Simulation summary

DFT-r2SCAN gives YZn3Al4 (P4/mmm) a volume per atom of 17.9 Å³/atom.

DFT-PBEsol gives Pd2W (I4/mmm, no. 139) a calculated band gap of 0.00 eV.

optPBE-vdW gives As2Cd (I4122, no. 98) (-4.5% (110) biaxial strain, out-of-plane dimension fixed) a lowest q = 0 optical phonon frequency ν_opt (minus sign if imaginary) of 32.14 1/cm.

DFT-r2SCAN predicts that CGa3GeN3 (Pm, no. 6) (at 1.5 GPa) has a lattice constant a of 5.202 Å, a unit cell dimension b of 3.187 Å, a c-axis lattice parameter of 5.517 Å, a ρ_calc of 6.097 g/cm³, an avg. NN distance rNN of 1.927 Å and a shortest bond length from N to its first coordination sphere of 1.899 Å.

MACE-MPA-0 (machine-learned potential) gives Cs2InO4Tl (P2/m, no. 10) a Debye temperature (elastic) of 252.7 K.

r2SCAN+D3(BJ) predicts that Pt2Se6Sn (P-3m1, no. 164) (at 8 GPa) (remark: without LO-TO splitting) has a highest optical phonon frequency at Γ of 262 1/cm.

DFT-PBEsol gives Ag2NiSi (P63/mmc) a bulk modulus B of 133 GPa.

GW (G₀W₀@r2SCAN) predicts that CaF6Pb (Fm-3m, no. 225) has a calculated smallest direct gap of 7.500 eV.